crystal	case	method	remark	result
a regular Si-Si bond near the interface of SiO2 on Si(001) (model 3)	1.6 Å into the Si from interface 1, at a site bonded to 1 O + 3 Si	HISS	one site in one model; one charge is only metastable; the same calculation in HSE06 missed its lab check	+2/0 trap level above the silicon valence band edge -0.43 eV; +1/0 trap level above the silicon valence band edge -0.88 eV
silicon dangling bond with two Si neighbors and one O neighbor, near the interface of a HfO$_{2}$/SiO$_{2}$ bilayer on Si(001)	0.6 Å deep in Si, interface 1, top SiO$_{2}$/Si(001) interface	r2SCAN	one site in one model; the same calculation in HSE06 failed its lab check	+1/0 trap level above the silicon valence band edge 0.11 eV
nitrogen vacancy (V_N) in the vicinity of the Si$_{4}$O$_{5}$N$_{2}$/Si(001) interface	site in the amorphous Si$_{4}$O$_{5}$N$_{2}$ film, 0.1 Å off interface 2, CN = 3 (Si)	HISS	one site in one model; a metastable level in HSE06; the defect moves or rebonds away from this site; the same calculation in HSE06 missed its lab check	+1/0 trap level above the silicon valence band edge 1.35 eV